{"compound": "Co-Pd-Ni compound Co2Pd3Ni2", "space_group": "R3m, no. 160", "system": "(11-20) slab, 6.5 Å film", "method": "r²SCAN", "surface energy [J/m2]": 1.78}
{"compound": "D022 TaAl3", "space_group": "I4/mmm, no. 139", "system": "point defect Be_Al (site 1 of 2), 16.7% Be", "method": "HSE06", "density of states within about 0.4 eV of the Fermi level [states/eV per atom]": 0.219}